First-principles data

According to r²SCAN, tetragonal BaAuGa₂Si (I4mm) has a resistivity from phonons at 300 K (in the basal plane) of 24.44 μΩ cm, a resistivity from phonons at 300 K (along c) of 53.62 μΩ cm, an electron-phonon coupling constant λ of 0.580 and an electrons' mean free path at 300 K of 6.558 nm.